Computed values

Q: What does BEEF-vdW give for Ag<sub>4</sub>Cu<sub>3</sub>Pt<sub>2</sub> (space group Fmm2) (remark: doubtful: it includes the strain energy of another functional's geometry)?
A: The energy of mixing ΔE<sub>mix</sub> (reference states: Pt<sub>5</sub>Ag<sub>4</sub> and Cu<sub>5</sub>Ag<sub>4</sub>, both in space group I4/mmm) is -43.61 meV atom⁻¹.

Q: What does r2SCAN give for Cu4PtAg4 (space group I4/mmm) (remark: doubtful: the cell and its end members may not have kept one structure)?
A: The energy of mixing ΔE<sub>mix</sub> (reference states: Pt<sub>5</sub>Ag<sub>4</sub> and Cu<sub>5</sub>Ag<sub>4</sub>, both in space group I4/mmm) is -43.12 meV atom⁻¹.